A Ga atom (bonded to 5 O; 3.92 Å from the defect) at an O vacancy (charge 0; the missing O was bonded to 2 In and 1 Zn; nearest metals In at 1.7 Å, Zn at 1.8 Å, In at 1.9 Å, In at 3.3 Å and Zn at 3.3 Å) in amorphous In-Ga-Zn oxide (In:Ga:Zn = 3:1:1) was studied in r²SCAN (remark: not checked against measurements; a learned potential made the glass; it may ionize in a larger cell; includes a lasting rearrangement of the glass; with the core hole its sign may differ), where its ΔEB(Ga 1s, initial state) with respect to the pristine-film Ga average equals -0.10 eV and its initial-state Ga 1s core-level binding energy shift relative to the same atom in the defect-free structure equals -0.11 eV.
Within ωB97M-V//r2SCAN+rVV10, the reaction Y(hfac)* + F* + Hhfac(g) → Y(hfac)2* + HF(g) at a top Y atom (originally bonded to 3 O and 3 F) on fluorinated bixbyite Y2O3(111) with 3.1 F/nm² (surface area of 1.94 nm² per cell) (remark: not checked against measurements; a state may be metastable) is found to have a reaction energy of the ligand's uptake of -0.29 eV.
Within HSE06-D3(BJ)//r2SCAN+rVV10, the ligand transfer F* + CCl4 → Cl* + CFCl3, which hands Cl to a top Zn atom (originally bonded to 4 F and 1 O) on fluorinated wurtzite ZnO(10-10), with 11.9 F per nm² (1.34 nm² cell) (remark: not checked against measurements; the product has a lower form; the surface is metastable, as it has a lower form) is found to have a ΔEr from isolated reactants to desorbed products of 0.09 eV and an E_des of the gaseous product of 0.58 eV.
Within r2SCAN+rVV10//rev-vdW-DF2, the reaction MoCpN* → MoN* + (Cp)* on Mo(111) (remark: the same calculation in rev-vdW-DF2 missed its lab check; DFT didn't follow the whole path) is found to have an energy barrier for the surface reaction from the adsorbed initial state of 1.06 eV.
An O atom (bonded to 2 Ga and 1 Zn; 3.48 Å from the defect) at interstitial H (charge -1; as a hydroxyl; nearest metals Zn at 2.3 Å, In at 2.6 Å, In at 2.7 Å, In at 2.8 Å and Ga at 2.9 Å) in InGaZnO4 in a low-density amorphous state at 4.75 g/cm³ was studied in r²SCAN (remark: such values missed their lab check; a learned potential made the glass; metals trap two of the electrons, and in HSE06 such forms are almost never as stable as charge +1; includes a lasting rearrangement of the glass; the sign means little, as η is near 1), where its C_Q (e²qQ/h) of ¹⁷O equals -5.15 MHz and its η (EFG) equals 0.92.
Within r2SCAN on r2SCAN+rVV10 geometries, intact adsorbed NH on clean CoSi2(111) with the surface stacking sequence Si/Co/Si (adsorbate coverage of 0.91 per nm²) (remark: a bond of the surface opens) is found to have a work function with the adsorbate present of 4.86 eV.
Within harmonic transition-state theory on r2SCAN+rVV10//rev-vdW-DF2, SiH4* → SiH3* + H* on Si-terminated C54-TiSi2(111) with 10.3 Cl/nm² preadsorbed (in-plane cell area 1.36 nm²) (remark: the same calculation in rev-vdW-DF2 missed its lab check on clean surfaces' barriers; the layer has a lower arrangement that the search missed; the surface itself rearranges; counts from the reactant's rearranged layer; the top may be too high, as its layer is in a higher form than the reactant's; may include a further rebuilding of the surface) is found to have a log10 of the reactive sticking coefficient at 300 °C, neglecting site blocking by the layer of -9.7.
Within HSE, Ga on Ge's site in rutile GeO2 [P42/mnm] (charge -1) is found to have an on-site spring constant k_min of gallium in the most compliant direction of 15.9 eV/Å², an on-site force constant of Ga along the intermediate principal axis of 15.9 eV/Å² and an on-site IFC of Ga (stiffest axis) of 28.2 eV/Å².
anatase TiO2 with 1 Ce for Ti in 16 formula units (stress-free, space group C2, the ideal anatase cell's axes a ≤ b) was studied in PBEsol on r2SCAN+rVV10 geometries (remark: not checked against measurements), where its mean Z*aa(O) equals -3.22 e, its site-averaged b-axis Born effective charge of oxygen equals -3.22 e and its average c-axis Born charge of oxygen equals -2.83 e.
Within DD-r2SCAN, Sb_{Si} in α-quartz silica [P3_221, #154] (total spin moment of 0 μB in the +1 charge state and 1 μB in the 0 charge state) (remark: other motions may carry the capture; one vibration describes it poorly; such barriers missed their lab check, and real ones can be far lower) is found to have a Marcus electron-capture barrier, q = +1 of 1.03 eV.
a short-circuited SrRuO3/PbTiO3/SrRuO3 (001) capacitor with a tetragonal P4mm film and SrO-terminated electrodes (17 cation planes thick, ending in TiO2, at -3% biaxial strain, cubic perovskite SrRuO3 strained to fit the film, abrupt single-domain model, at the interface that the polarization points toward) was studied in r2SCAN+rVV10 (remark: not checked against measurements), where its areal density of Ti(film)–O(electrode) contacts equals 7.1 per nm², its length of the shortest contact between titanium in the film and oxygen in the electrode equals 1.80 Å, its ⟨d⟩ of Ti(film)–O(electrode) contacts equals 1.80 Å, its areal density of O(film)–Sr(electrode) contacts equals 28.3 per nm², its length of the shortest contact between oxygen in the film and strontium in the electrode equals 3.10 Å and its ⟨d⟩ of O(film)–Sr(electrode) contacts equals 3.10 Å.
complex of one oxygen vacancy and 2 hydrogen atoms near the a-Al2O3/a-InGaZn4O7 interface (1.0 Å deep in a-InGaZn4O7, measured from interface 1) was studied in HISS (remark: one site in one model; not checked against measurements), where its total detachment energy of 2 H to free atoms at unchanged charge state +1 equals 3.39 eV, its total detachment energy of 2 H to free atoms at unchanged charge state 0 equals 4.25 eV and its Eb relative to 2 free H atoms (positive if bound), EF at the CBM of a-InGaZn4O7 equals 4.58 eV.